Crystal & Space group & System & Theory & Remark & Result \\
\hline
NbVN2 & #187 & substitutional tin impurity at the niobium site (site 2 of 2), sublattice concentration 1/12 & DFT-PBEsol & - & substitution energy 5.58 eV \\
Heusler TiPd2Sn & Fm-3m & (110) surface, 9.0 Å film & r²SCAN+D3(BJ) & - & WF 4.41 eV \\
NbSn & #63 & (001) surface plane, 4.4 Å thick layer & MS-PBEl & - & WF 4.05 eV \\
CaNiCu4 & #187 & neutral interstitial nickel, 36-atom supercell, referenced to the pure elements & DFT-HSE06 & doubtful: it includes the strain energy of another functional's geometry & E_form 1.72 eV \\
Cs2CaF4 & I4/mmm & - & HSEsol & - & computed band gap Eg 7.95 eV \\
CrSeBr & #156 & neutral chromium vacancy, supercell size: 27 atoms & r²SCAN+rVV10 & doubtful & net spin magnetization integrated over the cell 21 Bohr magnetons; highest spin moment of any atom 3.076 Bohr magnetons \\
MnFeNi5Ga & #38 & - & rev-vdW-DF2 & doubtful: it includes the strain energy of another functional's geometry & ΔE_mix vs. P-6m2 MnFe6Ga and P-6m2 MnNi6Ga 29.05 meV/atom \\
Mg2Au3Hg4 & #12 & - & WC & doubtful: it includes the strain energy of another functional's geometry & formation enthalpy -0.41 eV atom⁻¹ \\
HfTa3V4C8 & #6 & substitutional tungsten impurity at the vanadium site (site 2 of 4), sublattice concentration 1/8 & OFR2 & doubtful: it includes the strain energy of another functional's geometry & substitution energy 1.20 eV \\
FeCoSi & #62 & (010) surface plane, 3.7 Å thick layer & vdW-DF2 & doubtful: it includes the strain energy of another functional's geometry & E_surf 1.28 J m-2 \\
Y2FeIrGa4 & Amm2 & (110) surface, 8.9 Å film & DFT-PBEsol & not the ground state & magnetization M 0.23 μB/atom \\
Ta5Cr & #65 & neutral chromium vacancy, supercell size: 24 atoms & DFT-HSE06 & - & electronic density of states near the Fermi level (within about 0.4 eV) 0.886 states/eV per atom \\
CrMn2Ni & #225 & (110) surface plane, 4.0 Å thick layer & DFT-r2SCAN & - & E_surf 1.54 J m-2 \\
ordered LaSe1.75S0.25 & #1 & - & vdW-DF-cx & doubtful: it includes the strain energy of another functional's geometry & formation enthalpy -1.91 eV atom⁻¹ \\
Fe2Pt4Ni3 & C2/m & neutral Ni vacancy (next to 4 Fe and 8 Pt), 36-atom cell & DFT-PBEsol & - & electronic density of states near the Fermi level (within about 0.4 eV) 1.054 states/eV per atom; spin polarization P close to the Fermi level -29.22 %; net spin magnetization integrated over the cell 35.72 Bohr magnetons; highest spin moment of any atom 3.070 Bohr magnetons \\
BaGa2Si2 & #63 & (100) surface plane, 4.3 Å thick layer & DFT-HSE06 & - & computed band gap Eg 0.00 eV \\